Computed values

Task: estimate the r²SCAN+rVV10 result for (Al, W) co-doped monoclinic HfO2 (P21/c) with 12.5% Al and 6.25% W on the cation sites (zero pressure, one Hf26Al4W2O64 SQS).
Answer: average Bader charge of Al 2.59 e, average Bader charge of Hf 2.72 e, average Bader charge of W 3.12 e and average Bader charge of O -1.37 e

Task: estimate the r²SCAN+rVV10 result for layered hexagonal (held flat) AlN with Mg on 8.33% of the cation sites and Si on 8.33% of the cation sites (clamped to the wurtzite phase's (0001) plane at -3% biaxial strain, one quasi-random Al40Mg4Si4N48 cell).
Answer: average Bader charge of Al 2.52 e, average Bader charge of Mg 1.69 e, average Bader charge of Si 3.19 e and average Bader charge of N -2.51 e